Q: What does harmonic transition-state theory on r2SCAN+rVV10//rev-vdW-DF2 give for the dissociation of adsorbed CH3CH2C(O)CHCHCHC into adsorbed CH3CH2C(O)CHCCHC and H on Ru(0001) (remark: the same calculation in rev-vdW-DF2 missed its lab check on barriers)?
A: The log10 of the forward rate constant in s⁻¹ at 200 °C is 10.0, the log10 of the forward rate constant in s⁻¹ at 300 °C is 10.6, the log10 of the forward rate constant in s⁻¹ at 400 °C is 11.1 and the base-10 logarithm of the per-site reverse rate constant in s⁻¹ at 300 °C and unit coverages is 7.3.

Q: What does harmonic transition-state theory on rev-vdW-DF2 give for CH$_3$* dissociation to CH$_2$* + H* at the (321) surface of molybdenum (remark: this method missed its lab check on barriers)?
A: The log10 of the forward rate constant in s⁻¹ at 200 °C is 6.5, the log10 of the forward rate constant in s⁻¹ at 300 °C is 7.5, the log10 of the forward rate constant in s⁻¹ at 400 °C is 8.3 and the base-10 logarithm of the per-site reverse rate constant in s⁻¹ at 300 °C and unit coverages is 5.8.

Task: estimate the harmonic transition-state theory on rev-vdW-DF2 result for the dissociation step *BHN(CH$_3$)$_2$ → *N(CH$_3$)$_2$ + *BH on the (110) facet of W (remark: this method missed its lab check on barriers).
Answer: log10 of the forward rate constant in s⁻¹ at 200 °C 0.4, log10 of the forward rate constant in s⁻¹ at 300 °C 2.6, log10 of the forward rate constant in s⁻¹ at 400 °C 4.2 and base-10 logarithm of the per-site reverse rate constant in s⁻¹ at 300 °C and unit coverages 4.7

Q: What does harmonic transition-state theory on rev-vdW-DF2 give for PF$_2$O* dissociation to PF$_2$* + O* at the (111) surface of iridium (remark: this method missed its lab check on barriers)?
A: The log10 of the forward rate constant in s⁻¹ at 200 °C is -5.8, the log10 of the forward rate constant in s⁻¹ at 300 °C is -2.5, the log10 of the forward rate constant in s⁻¹ at 400 °C is -0.2 and the base-10 logarithm of the per-site reverse rate constant in s⁻¹ at 300 °C and unit coverages is 1.2.

Q: What does harmonic transition-state theory on rev-vdW-DF2 give for the reaction acac* + O* → CH3C(O)CHC(CH2)O* + OH* on Rh(211) (acac: acetylacetonate) (remark: this method missed its lab check on barriers; a lower path, on which other bonds change too, may exist; the barrier may be too low, as DFT didn't follow the whole path)?
A: The log10(k$_f$/s⁻¹) at 200 °C, per site at unit coverages is 3.1, the log10(k$_f$/s⁻¹) at 300 °C, per site at unit coverages is 4.5, the log10(k$_f$/s⁻¹) at 400 °C, per site at unit coverages is 5.5 and the base-10 logarithm of the per-site reverse rate constant in s⁻¹ at 300 °C and unit coverages is 2.4.

Task: estimate the harmonic transition-state theory on optB88-vdW//rev-vdW-DF2 result for dissociation of adsorbed AlHCl2 into AlCl2* and H* on Al-terminated Al3Ti(110) (remark: the same calculation in rev-vdW-DF2 missed its lab check on barriers).
Answer: log10 of the forward rate constant in s⁻¹ at 200 °C 9.6, log10 of the forward rate constant in s⁻¹ at 300 °C 10.3, log10 of the forward rate constant in s⁻¹ at 400 °C 10.8, base-10 logarithm of the per-site reverse rate constant in s⁻¹ at 300 °C and unit coverages 10.3 and log₁₀ of the surface reaction probability per collision from the gas phase at 300 °C 0.0

Q: What does harmonic transition-state theory on RPBE//rev-vdW-DF2 give for N(CH$_3$)$_2$* → CH$_3$NCH$_2$* + H* on the Si-terminated tetragonal MoSi$_2$(112) surface?
A: The log10 of the forward rate constant in s⁻¹ at 200 °C is -0.3, the log10 of the forward rate constant in s⁻¹ at 300 °C is 1.9, the log10 of the forward rate constant in s⁻¹ at 400 °C is 3.4 and the base-10 logarithm of the per-site reverse rate constant in s⁻¹ at 300 °C and unit coverages is 6.4.

Task: estimate the harmonic transition-state theory on RPBE//rev-vdW-DF2 result for the reaction H2O* → OH* + H* on Al-terminated RuAl(100) precovered with 20.5 O per nm² (1.07 nm² cell) (remark: the surface itself rearranges; the layer has a lower arrangement that the search missed; the barrier may be too high, as the path starts above the reactants' lowest state; the layer rearranges into a higher form than its reference, and a lower one may exist; may include a further rebuilding of the surface).
Answer: log10 of the forward rate constant in s⁻¹ at 200 °C -8.6, log10 of the forward rate constant in s⁻¹ at 300 °C -4.8 and log10 of the forward rate constant in s⁻¹ at 400 °C -2.0

Q: What does harmonic transition-state theory on RPBE//rev-vdW-DF2 give for Mo(HF)(NH)F$_3$* → Mo(NH)F$_3$* + HF* on the Mo/N-terminated β-Mo$_2$N(001) surface?
A: The log10 of the forward rate constant in s⁻¹ at 200 °C is 12.5, the log10 of the forward rate constant in s⁻¹ at 300 °C is 12.5, the log10 of the forward rate constant in s⁻¹ at 400 °C is 12.5 and the base-10 logarithm of the per-site reverse rate constant in s⁻¹ at 300 °C and unit coverages is 12.1.

Q: What does harmonic transition-state theory on RPBE//rev-vdW-DF2 give for the surface reaction SiO_ads → O_ads + Si_ads on the mixed Ni–Si termination of NiSi(111)?
A: The log10 of the forward rate constant in s⁻¹ at 200 °C is 0.5, the log10 of the forward rate constant in s⁻¹ at 300 °C is 2.8, the log10 of the forward rate constant in s⁻¹ at 400 °C is 4.4, the base-10 logarithm of the per-site reverse rate constant in s⁻¹ at 300 °C and unit coverages is 1.7 and the log₁₀ of the surface reaction probability per collision from the gas phase at 300 °C is 0.0.

Task: estimate the harmonic transition-state theory on rev-vdW-DF2 result for cleavage of chlorine from surface-bound Si$_2$Cl$_6$, with SiCl$_2$SiCl$_3$ and Cl both staying adsorbed, on C54-TiSi$_2$(111) terminated by silicon (remark: this method missed its lab check on barriers).
Answer: log10 of the forward rate constant in s⁻¹ at 200 °C 8.1, log10 of the forward rate constant in s⁻¹ at 300 °C 8.9, log10 of the forward rate constant in s⁻¹ at 400 °C 9.4, base-10 logarithm of the per-site reverse rate constant in s⁻¹ at 300 °C and unit coverages 0.3 and log₁₀ of the surface reaction probability per collision from the gas phase at 300 °C -4.3

Task: estimate the harmonic transition-state theory on rev-vdW-DF2 result for the reaction cyclo[CH2CH2CHCHCH]* → CpH* + H* on Si-terminated PtSi(011) (axes b < a < c) (remark: this method missed its lab check on barriers).
Answer: log10 of the forward rate constant in s⁻¹ at 200 °C 4.8, log10 of the forward rate constant in s⁻¹ at 300 °C 6.4, log10 of the forward rate constant in s⁻¹ at 400 °C 7.6 and base-10 logarithm of the per-site reverse rate constant in s⁻¹ at 300 °C and unit coverages 2.2

Task: estimate the harmonic transition-state theory on rev-vdW-DF2 result for the elementary step NbI$_5$* + SiH$_3$* → NbI$_4$* + SiH$_3$I* on Si-terminated NbSi$_2$(10$\bar{1}$2) (remark: this method missed its lab check on barriers; only an estimate, as no saddle converged).
Answer: log10(k$_f$/s⁻¹) at 200 °C, per site at unit coverages 4.0, log10(k$_f$/s⁻¹) at 300 °C, per site at unit coverages 5.5 and log10(k$_f$/s⁻¹) at 400 °C, per site at unit coverages 6.6

Task: estimate the harmonic transition-state theory on rev-vdW-DF2 result for the reaction Ni(CH2CHCH2)* → Ni(CH2CHCH)* + H* on Al/Ni-terminated NiAl(110) precovered with 12.8 Al per nm² (0.94 nm² cell) (remark: this method missed its lab check on clean surfaces' barriers; the barrier may be too high, as the path starts above the reactants' lowest state; the surface itself rearranges; the barrier may be too low, as DFT didn't follow the whole path).
Answer: log10 of the forward rate constant in s⁻¹ at 200 °C -6.2, log10 of the forward rate constant in s⁻¹ at 300 °C -3.1, log10 of the forward rate constant in s⁻¹ at 400 °C -0.9 and base-10 logarithm of the per-site reverse rate constant in s⁻¹ at 300 °C and unit coverages 3.2

Task: estimate the harmonic transition-state theory on optB88-vdW//rev-vdW-DF2 result for the reaction TiCp(NH)Cl* → TiCpCl* + NH* on N/Ti-terminated TiN(100) (remark: the same calculation in rev-vdW-DF2 missed its lab check on barriers).
Answer: log10 of the forward rate constant in s⁻¹ at 200 °C -12.6, log10 of the forward rate constant in s⁻¹ at 300 °C -8.2, log10 of the forward rate constant in s⁻¹ at 400 °C -5.0 and base-10 logarithm of the per-site reverse rate constant in s⁻¹ at 300 °C and unit coverages 6.7

Q: What does harmonic transition-state theory on RPBE//rev-vdW-DF2 give for the CHNH$_2$* fragmentation step giving NH$_2$* + CH* on a CoAl(110) slab with an Al/Co mixed termination?
A: The log10 of the forward rate constant in s⁻¹ at 200 °C is 9.2, the log10 of the forward rate constant in s⁻¹ at 300 °C is 10.0, the log10 of the forward rate constant in s⁻¹ at 400 °C is 10.6 and the base-10 logarithm of the per-site reverse rate constant in s⁻¹ at 300 °C and unit coverages is 3.8.